Computed values

Sn-doped W(100) (one substitutional Sn in the topmost layer) was studied in BEEF-vdW on rescaled rev-vdW-DF2 geometries (remark: the same calculation in rev-vdW-DF2 missed its lab check on pure metals), where its formation energy of substitutional Sn on the W site (relative to bulk solid α-Sn and W) equals -1.86 eV and its energy of the impurity at this site relative to the same kind of site 4.6 Å deep (negative means more stable here) equals -4.10 eV.
Within RPBE on rescaled rev-vdW-DF2 geometries, Hf substituting for one Cu atom at a depth of 3.5 Å in Al-terminated θ-CuAl2(001) (remark: the same calculation in rev-vdW-DF2 missed its lab check on pure metals; a host atom moved far off its site; metastable, as a structure with a displaced host atom lies lower) is found to have a substitution energy E_sub (Hf on the Cu site, elemental solid reference states) of 1.45 eV.
Within rev-vdW-DF2, Ge in place of one Si atom 2.7 Å below the Si-terminated hexagonal MoSi2(10-11) surface (remark: this method missed its lab check on pure metals) is found to have a substitution energy E_sub (Ge on the Si site, elemental solid reference states) of 0.61 eV and an energy of the impurity at this site relative to the same kind of site 4.5 Å deep (negative means more stable here) of -0.03 eV.
Br substituting for one Sc atom at a depth of 2.6 Å in Al/Sc-terminated Al3Sc(111) (Br relaxes off the site) was studied in r²SCAN+rVV10 on rescaled rev-vdW-DF2 geometries (remark: the same calculation in rev-vdW-DF2 missed its lab check on pure metals), where its E_f(Br_Sc) vs. HBr(g) − 0.5 H2(g) and solid Sc equals 3.59 eV and its energy of the impurity at this site relative to the same kind of site 4.9 Å deep (negative means more stable here) equals -1.50 eV.
N in place of one Ru atom in the top plane of the stepped Ru(10-15) surface (N relaxes off the site) was studied in rev-vdW-DF2 (remark: this method missed its lab check on pure metals), where its ΔE for host + NH3(g) → host with N in place of one Ru + 3/2 H2(g) + Ru(s) equals 0.99 eV and its energy of the impurity at this site relative to the same kind of site 3.9 Å deep (negative means more stable here) equals -2.64 eV.
O substituting for one Rh atom at a depth of 4.0 Å in Rh(110) (O relaxes off the site) was studied in RPBE on rescaled rev-vdW-DF2 geometries (remark: the same calculation in rev-vdW-DF2 missed its lab check on pure metals), where its incorporation energy of O in place of Rh (vs. gaseous H2O less H2 for O, crystalline Rh for the removed atom) equals 3.77 eV and its energy of the impurity at this site relative to the same kind of site 5.2 Å deep (negative means more stable here) equals 0.04 eV.
Within r²SCAN+rVV10 on rescaled rev-vdW-DF2 geometries, Si in place of one Ni atom 3.3 Å below the Ni/Si-terminated NiSi(010) surface (axes b < a < c) (remark: the same calculation in rev-vdW-DF2 missed its lab check on pure metals) is found to have an E_f(Si_Ni) vs. solid Si and FM bulk Ni of 2.66 eV and an energy of the impurity at this site relative to the same kind of site 5.0 Å deep (negative means more stable here) of -0.07 eV.
Within rev-vdW-DF2, F in place of one Si atom in the top plane of the Si-terminated Mo3Si(110) surface (F relaxes off the site) (remark: this method missed its lab check on pure metals) is found to have an E_f(F_Si) vs. HF(g) − 0.5 H2(g) and solid Si of 1.20 eV and an energy of the impurity at this site relative to the same kind of site 3.2 Å deep (negative means more stable here) of -3.56 eV.
Ru substituting for one Co atom at a depth of 3.0 Å in Co/Si-terminated CoSi(100) was studied in rev-vdW-DF2 (remark: this method missed its lab check on pure metals; the clean slab may be magnetic), where its E_f(Ru_Co) vs. solid Ru and FM bulk Co equals 0.25 eV.
Within BEEF-vdW on rescaled rev-vdW-DF2 geometries, substitutional S at a top-layer Si site of the Si-terminated CoSi2(111) surface (remark: the same calculation in rev-vdW-DF2 missed its lab check on pure metals; the thin clean slab is slightly more stable with its upper planes slid) is found to have an incorporation energy of S in place of Si (vs. gaseous H2S less H2 for S, crystalline Si for the removed atom) of -0.73 eV and an energy of the impurity at this site relative to the same kind of site 6.1 Å deep (negative means more stable here) of -1.81 eV.
Within BEEF-vdW on rescaled rev-vdW-DF2 geometries, Mo in place of one Nb atom 3.3 Å below the Si-terminated NbSi2(10-12) surface (remark: the same calculation in rev-vdW-DF2 missed its lab check on pure metals) is found to have a substitution energy E_sub (Mo on the Nb site, elemental solid reference states) of 0.27 eV and an energy of the impurity at this site relative to the same kind of site 4.1 Å deep (negative means more stable here) of -0.03 eV.
Within rev-vdW-DF2, O-doped Cu(100) (one substitutional O in the topmost layer) (O relaxes off the site) (remark: this method missed its lab check on pure metals) is found to have an incorporation energy of O in place of Cu (vs. gaseous H2O less H2 for O, crystalline Cu for the removed atom) of 0.83 eV and an energy of the impurity at this site relative to the same kind of site 5.4 Å deep (negative means more stable here) of -1.72 eV.
the Al-terminated Al3Ta(110) surface with one Al atom at 1.1 Å depth replaced by Si was studied in r²SCAN+rVV10 on rescaled rev-vdW-DF2 geometries (remark: the same calculation in rev-vdW-DF2 missed its lab check on pure metals), where its substitution energy E_sub (Si on the Al site, elemental solid reference states) equals 0.16 eV and its energy of the impurity at this site relative to the same kind of site 4.0 Å deep (negative means more stable here) equals -0.02 eV.
Within rev-vdW-DF2, P substituting for one Ni atom at a depth of 0.2 Å in Al/Ni-terminated NiAl(110) (P relaxes off the site) (remark: this method missed its lab check on pure metals) is found to have a ΔE for host + PH3(g) → host with P replacing one Ni + 3/2 H2(g) + Ni(s, ferromagnetic) of 0.07 eV and an energy of the impurity at this site relative to the same kind of site 4.2 Å deep (negative means more stable here) of -1.82 eV.
molybdenum in place of an tantalum atom in amorphous TaB2 (mean over sites) was studied in DFT-r2SCAN (remark: not checked against measurements; a learned potential made the glass), where its site-substitution energy against elemental bulk Mo and Ta equals 0.76 eV.
a single Ta_Ir defect on a site 4.6 Å under the stepped (211) surface of Ir was studied in r²SCAN+rVV10 on rescaled rev-vdW-DF2 geometries (remark: the same calculation in rev-vdW-DF2 missed its lab check on pure metals), where its substitution energy E_sub (Ta on the Ir site, elemental solid reference states) equals -2.13 eV.
germanium in place of an tantalum atom in amorphous Ta2N (mean over sites) was studied in RPBE on r²SCAN geometries (remark: not checked against measurements; a learned potential made the glass), where its site-substitution energy against elemental bulk Ge and Ta equals 1.56 eV.
the O_Si defect 3.5 Å beneath the Ni-terminated (100) surface of δ-Ni2Si (axes b < a < c) was studied in r²SCAN+rVV10 on rescaled rev-vdW-DF2 geometries (remark: the same calculation in rev-vdW-DF2 missed its lab check on pure metals; the clean slab may be magnetic), where its incorporation energy of O in place of Si (vs. gaseous H2O less H2 for O, crystalline Si for the removed atom) equals 4.00 eV.
Nb substituting for one Al atom at a depth of 2.2 Å in Al/Ir-terminated IrAl(110) was studied in r²SCAN+rVV10 on rescaled rev-vdW-DF2 geometries (remark: the same calculation in rev-vdW-DF2 missed its lab check on pure metals), where its substitution energy E_sub (Nb on the Al site, elemental solid reference states) equals 1.05 eV and its energy of the impurity at this site relative to the same kind of site 4.4 Å deep (negative means more stable here) equals -0.74 eV.
Within r²SCAN+rVV10 on rescaled rev-vdW-DF2 geometries, Al substituting for one Ti atom at a depth of 0.2 Å in Si/Ti-terminated Ti5Si3(0001) (remark: the same calculation in rev-vdW-DF2 missed its lab check on pure metals; the slab may have a lower magnetic state) is found to have a substitution energy E_sub (Al on the Ti site, elemental solid reference states) of 0.19 eV.
Within r²SCAN+rVV10 on rescaled rev-vdW-DF2 geometries, the Si-terminated TaSi2(10-12) surface with one Si atom at 1.9 Å depth replaced by Cu (remark: the same calculation in rev-vdW-DF2 missed its lab check on pure metals) is found to have a substitution energy E_sub (Cu on the Si site, elemental solid reference states) of 1.48 eV and an energy of the impurity at this site relative to the same kind of site 4.2 Å deep (negative means more stable here) of 0.11 eV.
Within r²SCAN+rVV10 on rescaled rev-vdW-DF2 geometries, Si-terminated IrSi(011) with one Ir atom 3.5 Å below the surface replaced by F (axes b < a < c, F relaxes off the site) (remark: the same calculation in rev-vdW-DF2 missed its lab check on pure metals) is found to have an E_f(F_Ir) vs. HF(g) − 0.5 H2(g) and solid Ir of 2.47 eV.
Ge substituting for one Pd atom at a depth of 2.3 Å in Pd(111) was studied in BEEF-vdW on rescaled rev-vdW-DF2 geometries (remark: the same calculation in rev-vdW-DF2 missed its lab check on pure metals), where its substitution energy E_sub (Ge on the Pd site, elemental solid reference states) equals -1.68 eV and its energy of the impurity at this site relative to the same kind of site 4.5 Å deep (negative means more stable here) equals -0.04 eV.
I in place of one Ti atom 1.3 Å below the Al-terminated γ-TiAl(110) surface (indices of the four-atom cell, I relaxes off the site) was studied in r²SCAN+rVV10 on rescaled rev-vdW-DF2 geometries (remark: the same calculation in rev-vdW-DF2 missed its lab check on pure metals; the slab may have a lower magnetic state; metastable, as the impurity lies lower away from the site), where its E_f(I_Ti) vs. HI(g) − 0.5 H2(g) and solid Ti equals 0.93 eV and its energy of the impurity at this site relative to the same kind of site 4.2 Å deep (negative means more stable here) equals -2.16 eV.
Within r²SCAN+rVV10 on rescaled rev-vdW-DF2 geometries, Zn in place of one Si atom in the top plane of the Si-terminated PtSi(011) surface (axes b < a < c) (remark: the same calculation in rev-vdW-DF2 missed its lab check on pure metals) is found to have a substitution energy E_sub (Zn on the Si site, elemental solid reference states) of -0.19 eV and an energy of the impurity at this site relative to the same kind of site 5.1 Å deep (negative means more stable here) of 0.02 eV.
Cu-doped Mo(110) (one substitutional Cu in the topmost layer) was studied in RPBE on rescaled rev-vdW-DF2 geometries (remark: the same calculation in rev-vdW-DF2 missed its lab check on pure metals), where its substitution energy E_sub (Cu on the Mo site, elemental solid reference states) equals 0.12 eV and its energy of the impurity at this site relative to the same kind of site 4.4 Å deep (negative means more stable here) equals -0.93 eV.
Within rev-vdW-DF2, a single Ga-for-Rh substitution 3.3 Å deep in Si-terminated RhSi(011) (MnP prototype) (axes b < a < c) (remark: this method missed its lab check on pure metals; a whole plane shifted sideways, so it may depend on the slab's size) is found to have a ΔE for host + GaH3(g) → host with Ga in place of one Rh + 3/2 H2(g) + Rh(s) of 0.53 eV.
substitutional P on one Si site 0.5 Å below the Si-terminated (112) surface of tetragonal WSi2 was studied in RPBE on rescaled rev-vdW-DF2 geometries (remark: the same calculation in rev-vdW-DF2 missed its lab check on pure metals), where its ΔE for host + PH3(g) → host with P in place of one Si + 3/2 H2(g) + Si(s) equals -0.27 eV and its energy of the impurity at this site relative to the same kind of site 4.4 Å deep (negative means more stable here) equals -0.51 eV.
Ta substituting for one Al atom at a depth of 4.1 Å in Al/Co-terminated CoAl(110) was studied in r²SCAN+rVV10 on rescaled rev-vdW-DF2 geometries (remark: the same calculation in rev-vdW-DF2 missed its lab check on pure metals; the slab may have a lower magnetic state), where its substitution energy E_sub (Ta on the Al site, elemental solid reference states) equals 0.90 eV.
Within RPBE on rescaled rev-vdW-DF2 geometries, the Si-terminated NiSi2(111) surface with one Si atom at 1.4 Å depth replaced by W (remark: the same calculation in rev-vdW-DF2 missed its lab check on pure metals) is found to have a substitution energy E_sub (W on the Si site, elemental solid reference states) of 1.62 eV and an energy of the impurity at this site relative to the same kind of site 4.6 Å deep (negative means more stable here) of 0.28 eV.
Within r²SCAN+rVV10 on rescaled rev-vdW-DF2 geometries, Sc-terminated ScSi(010) with one Si atom 2.1 Å below the surface replaced by N (axes c < a < b) (remark: the same calculation in rev-vdW-DF2 missed its lab check on pure metals; run without spin, though it may be magnetic) is found to have a ΔE for host + NH3(g) → host with N in place of one Si + 3/2 H2(g) + Si(s) of 1.36 eV and an energy of the impurity at this site relative to the same kind of site 5.4 Å deep (negative means more stable here) of -0.41 eV.
B in place of one N atom 2.4 Å below the N-terminated ε-TaN(10-11) surface was studied in r²SCAN+rVV10 on rescaled rev-vdW-DF2 geometries (remark: the same calculation in rev-vdW-DF2 missed its lab check on pure metals), where its substitution energy (B taken from gaseous BH3 minus 3/2 H2, N returned to gaseous NH3 minus 3/2 H2) equals 0.67 eV and its energy of the impurity at this site relative to the same kind of site 4.8 Å deep (negative means more stable here) equals -0.38 eV.